{"formula": "SiCH3 adsorbed on Si-terminated MnP-type RhSi(011) (axes b < a < c) precovered with 13.9 F per nm²", "case": "surface cell area 1.58 nm²", "xc": "rev-vdW-DF2", "remark": "the surface itself rearranges; the layer rearranges into a lower form than its reference; an adsorbed state may be short-lived; the search may have missed a lower arrangement of the layer; may include a further rebuilding of the surface; the layer is metastable", "shortest bond from adsorbate Si to surface Rh [Å]": 2.32, "shortest bond from adsorbate Si to surface Si [Å]": 2.58, "C-H bond length within the adsorbate [Å]": 1.10, "C-Si bond length within the adsorbate [Å]": 1.87}
{"formula": "interstitial oxygen in amorphous indium gallium zinc oxide (In:Ga:Zn = 3:1:2)", "case": "where the defect of charge 0 is a peroxide species, first O coordinated to Zn at 1.99 Å and In at 2.29 and 2.36 Å, second to In at 2.15 and 2.48 Å", "xc": "r2SCAN", "remark": "a learned potential made the glass; not checked against measurements, and a related check on crystals missed; the RPA puts such levels lower in energy; one site in one model", "transition level below conduction band (0/-2) [eV]": 0.64}